{"formula": "NaCaLaBr6", "sg": "P3, No. 143", "case": "-2.25% biaxial strain in the (11-20) plane, other dimensions held", "xc": "r2SCAN", "strain-induced change in total energy [meV per atom]": 7.562, "mean in-plane stress σ∥ (positive = tensile) [GPa]": -2.013}
{"formula": "CuInSSe", "sg": "I212121, No. 24", "case": "-2.25% uniaxial strain along [001]", "xc": "r2SCAN", "strain-induced change in total energy [meV per atom]": 1.508, "uniaxial stress (tension positive) [GPa]": -0.920}